Relaxed structures from a DFT study of the ligand transfer F* + TiCl4 → Cl* + TiFCl3, which hands Cl to a top Zn atom (originally bonded to 4 F and 1 O) on fluorinated wurtzite ZnO(10-10), with 11.9 F per nm²

They can include metastable forms and reference structures, such as a clean host or a free molecule. Learned potentials proposed many of the starting structures, and made any amorphous part.

A slab (Cl4F32O48TiZn64), relaxed in r2SCAN+rVV10 with the first 72 atoms held:
149
Lattice="12.232 0 0 -5.4269 10.9622 0 0 0 30" pbc="T T F"
F 7.604 2.604 6
F 3.189 5.344 6
F -1.225 8.085 6
F 6.592 10.825 6
F 5.708 0.108 6.566
F 1.293 2.848 6.566
F 9.11 5.589 6.566
F 4.696 8.329 6.566
Zn 0.763 1.065 7.164
Zn 8.58 3.806 7.164
Zn 4.166 6.546 7.164
Zn -0.249 9.287 7.164
Zn 6.806 1.475 7.353
Zn 2.391 4.216 7.353
Zn -2.023 6.957 7.353
Zn 5.794 9.697 7.353
O 2.419 0.333 7.753
O 10.237 3.073 7.753
O 5.822 5.814 7.753
O 1.407 8.554 7.753
F 8.484 0.379 7.923
F 4.069 3.119 7.923
F -0.345 5.86 7.923
F 7.472 8.6 7.923
O 11.643 0.29 8.563
Zn 10.093 1.431 8.645
O 7.228 3.031 8.563
Zn 5.678 4.171 8.645
O 2.813 5.771 8.563
Zn 1.264 6.912 8.645
O -1.601 8.512 8.563
Zn -3.151 9.652 8.645
Zn 3.641 1.34 8.679
Zn -0.774 4.081 8.679
Zn 7.043 6.822 8.679
Zn 2.629 9.562 8.679
F 5.519 0.695 8.988
F 1.105 3.436 8.988
F 8.922 6.176 8.988
F 4.507 8.917 8.988
Zn 12.2 0.006 10.413
Zn 7.785 2.747 10.413
Zn 3.371 5.487 10.413
Zn -1.044 8.228 10.413
O 9.46 1.704 10.505
O 5.045 4.444 10.505
O 0.63 7.185 10.505
O -3.784 9.925 10.505
O 3.331 1.725 10.573
O -1.083 4.466 10.573
O 6.734 7.206 10.573
O 2.319 9.947 10.573
Zn 6.114 0.017 10.766
Zn 1.699 2.757 10.766
Zn -2.716 5.498 10.766
Zn 5.102 8.238 10.766
Zn 9.171 0.023 11.44
Zn 10.832 2.724 11.447
Zn 4.756 2.763 11.44
Zn 0.342 5.504 11.44
Zn 6.417 5.465 11.447
Zn -4.073 8.244 11.44
Zn 2.002 8.205 11.447
Zn -2.412 10.946 11.447
O 0.27 1.677 11.48
O 6.446 1.766 11.519
O 8.087 4.417 11.48
O 2.031 4.507 11.519
O -2.384 7.247 11.519
O 3.673 7.158 11.48
O -0.742 9.898 11.48
O 5.433 9.988 11.519
O 2.492 0.271 13.336
O 8.662 0.38 13.32
Zn 0.79 1.283 13.338
O 10.304 3.032 13.331
O 4.257 3.133 13.29
Zn 8.655 4.105 13.338
O 5.879 5.807 13.335
O -0.194 5.877 13.307
Zn 4.188 6.826 13.341
O 7.672 8.627 13.316
Zn -0.222 9.509 13.346
Zn 6.993 1.413 13.376
Zn 2.567 4.128 13.366
Zn -1.848 6.937 13.407
O 1.469 8.496 13.373
Zn 5.967 9.621 13.379
Zn 3.962 1.351 13.977
Zn -0.481 4.105 14.024
Zn 7.31 6.874 14.062
Zn 2.871 9.616 14.095
O 5.575 0.285 14.208
O 1.131 3.045 14.159
O 8.955 5.854 14.224
O 4.511 8.572 14.219
O 11.655 0.323 14.346
O 7.287 3.105 14.263
O 2.794 5.838 14.266
Zn 9.987 1.384 14.433
Zn 5.609 4.108 14.378
Zn 1.106 6.837 14.465
O -1.513 8.563 14.473
Zn -3.223 9.589 14.451
F 3.339 2.028 15.703
F -1.14 4.716 15.806
F 6.72 7.641 15.815
F 2.346 10.328 15.932
Zn 1.474 2.584 16.04
Zn 3.468 5.492 16.049
Zn 5.856 0.012 16.117
Zn 9.242 5.466 16.129
Zn 4.797 8.218 16.113
Zn 0.018 0.013 16.211
Zn 7.837 2.892 16.156
O 5.024 4.43 16.196
O 9.394 1.766 16.255
O -3.776 9.926 16.289
F 6.043 1.935 16.439
O 0.541 6.982 16.357
Zn -0.892 8.295 16.381
F 1.822 4.425 16.646
F 5.098 10.021 16.845
F -2.578 7.256 16.885
O 0.227 1.688 17.032
O 7.937 4.541 17.025
O 3.765 7.05 17.079
O -0.724 10.036 17.28
Zn 4.524 2.907 17.399
Zn 0.081 5.351 17.44
Zn 8.879 0.281 17.506
Zn 7.97 8.324 17.453
Zn 10.799 2.393 17.617
Zn 6.274 5.252 17.628
Zn 2.044 7.242 17.773
Zn -2.56 10.743 17.773
F 3.21 1.684 18.082
F 1.7 9.095 18.089
F -1.231 4.194 18.239
F 6.816 7.012 18.247
Cl 7.015 0.767 18.827
F 10.109 1.023 18.789
F 5.325 3.995 18.769
F -3.585 9.473 18.828
F -0.649 8.093 18.903
Ti 0.195 9.657 19.215
Cl 1.355 5.778 19.311
Cl -1.348 10.887 20.24
Cl 1.314 9.052 21.009
